Simulation summary

With r²SCAN, we obtain for RhFeMnP (I-4) a density of 7.88 g/cm³, an energy above competing phases of 126 meV/atom, a cohesive energy of 4.62 eV/atom and a states at Fermi level of 0.51 per eV per atom.
Calculations on NaBC5 (Imm2) with r²SCAN yield a density of 2.04 g/cm³, an energy above competing phases of -65 meV/atom, a cohesive energy of 6.59 eV/atom and a states at Fermi level of 0.00 per eV per atom.
With r²SCAN, we obtain for MgS (P63/mmc) a density of 2.22 g/cm³, an energy above competing phases of 48 meV/atom and a cohesive energy of 3.96 eV/atom. When MgS (Fm-3m) is measured, the density is 2.68 g/cm³ (pycnometry) and the cohesive energy is 739 kJ/mol (heats of formation).
With r²SCAN, we obtain for β-CuB4O7 a density of 4.07 g/cm³, an energy above competing phases of 25 meV/atom and a cohesive energy of 6.30 eV/atom.
With r²SCAN, we obtain for YRuB2 (Pnma) a density of 7.06 g/cm³, an energy above competing phases of 2 meV/atom, a cohesive energy of 6.35 eV/atom and a states at Fermi level of 0.63 per eV per atom.
With r²SCAN, we obtain for PtY2Ge6 (Amm2) a density of 7.41 g/cm³, a cohesive energy of 4.70 eV/atom and a states at Fermi level of 0.23 per eV per atom.
With r²SCAN+U, we obtain for FeRaO3 (R-3m) a density of 7.98 g/cm³, an energy above competing phases of 13 meV/atom and a states at Fermi level of 0.15 per eV per atom.
Calculations on Mn3NiN (P4/mmm) with r²SCAN yield a density of 6.67 g/cm³, an energy above competing phases of 10 meV/atom, a cohesive energy of 4.23 eV/atom and a states at Fermi level of 0.36 per eV per atom.
With GGA-PBE, we obtain for wolframite-type WNiO4 a density of 7.82 g/cm³, an energy above competing phases of 52 meV/atom and a cohesive energy of 5.95 eV/atom.
Calculations on IrTe3 (R-3c) with r²SCAN yield a density of 9.47 g/cm³, a cohesive energy of 3.69 eV/atom and a states at Fermi level of 0.38 per eV per atom. In the lab, IrTe3 (phase not stated) shows a density of 9.5 g/cm³ (298 K).
With r²SCAN+rVV10, we obtain for EuO2H2Br (P2_1/m) a density of 5.72 g/cm³, an energy above competing phases of -43 meV/atom, a cohesive energy of 4.33 eV/atom and a states at Fermi level of 0.28 per eV per atom.
With r²SCAN, we obtain for ZrCs2F6 (P-3m1) a density of 4.43 g/cm³, an energy above competing phases of -52 meV/atom and a cohesive energy of 5.06 eV/atom.